Simulation summary

C₃H₉ISn [P2₁/m, no. 11] was studied in r2SCAN+D3(BJ), where its mean distance from the I site to its first shell of neighbours equals 2.787 Å.
C6HI2N3O6 [C2] was studied in HSE06+D3, where its mean distance from the I site to its first shell of neighbours equals 2.072 Å.
Within rVV10, OsS2I12 [C2/m] is found to have a mean distance from the I site to its first shell of neighbours of 2.648 Å.
BiCrI6 [C2] was studied in r2SCAN+rVV10, where its mean distance from the I site to its first shell of neighbours equals 2.757 Å.
Within r2SCAN+D3(BJ), C₁₀H₂I₂O₂S₂ [C2/c, no. 15] is found to have a mean distance from the I site to its first shell of neighbours of 2.070 Å.
Cs₂TiF₂I₄ [C2/m, no. 12] was studied in r2SCAN, where its mean distance from the I site to its first shell of neighbours equals 2.798 Å.